According to transition-state theory on HSE06-D3(BJ)//r²SCAN+rVV10, the ligand transfer F* + HI → I* + HF, which hands I to a top Al atom (originally bonded to 6 F) on (011̄2) surface of α-AlF₃ at its hexacoordinate site (in-plane supercell area: 1.92 nm2) (remark: r2SCAN+rVV10 missed its lab check on barriers; a higher saddle may lie on the way; the barrier may be largely the molecule's release from another site) has a log10(rate/s⁻¹) per free site, from the gas at 1 Torr and 150 °C of -1.5, a log10(rate/s⁻¹) per free site, from the gas at 1 Torr and 250 °C of -0.6, a log10(rate/s⁻¹) per free site, from the gas at 1 Torr and 350 °C of 0.0, a log10 of the rate coefficient in s⁻¹ for crossing the activation barrier from the adsorbed state, 150 °C of -0.1, a log10 of the rate coefficient in s⁻¹ for crossing the activation barrier from the adsorbed state, 250 °C of 2.4 and a log10 of the rate coefficient in s⁻¹ for crossing the activation barrier from the adsorbed state, 350 °C of 4.2. According to r²SCAN+rVV10, the band of the bend of OH bonded to Hf (mixed with the bend of OH bonded to Hf and Si; one mode per cell) at the reacting site after the step Hf-O-H* + SiCl4 → Hf-O-SiCl3* + HCl (earlier: HfCl4 binds at O-H and loses Cl as HCl, then H2O replaces the grafted group's Cl with OH, releasing HCl (three times)) on OH-terminated α-cristobalite SiO₂(101) with 4.9 single Si-OH groups per nm² (slab model with a cell area of 1.6 nm²) (remark: such values missed their lab check in r2SCAN+rVV10; the product may have lower forms; less sure, as it couples to atoms that were held) has a harm. freq. of 511 1/cm.